Calculated properties

aqueous binding of C2H6O7P2²⁻ to [Co(H2O)6]²⁺ yielding [Co(C2H6O7P2)(H2O)4] + 2 H2O, ligand, in any protonation state: 1-hydroxyethane-1,1-diphosphonate by PBE0-D3(BJ)/SMD//B3LYP-D4 with 12 explicit outer waters (remark: the same calculation in ωB97M-V/SMD missed its lab check; the method's mean absolute error on like measurements is 2.2 log units) -> binding constant expressed as log10 K at 25 °C 9.8
the aqueous equilibrium [Cu(H2O)4]⁺ + C2H7NO ⇌ [Cu(C2H7NO)(H2O)]⁺ + 3 H2O, ligand, in any protonation state: ethanolamine by PBE0-D3(BJ)/SMD//B3LYP-D4 with 12 explicit outer waters (remark: the same calculation in ωB97M-V/SMD missed its lab check; the method's mean absolute error on like measurements is 2.2 log units) -> binding constant expressed as log10 K at 25 °C 4.2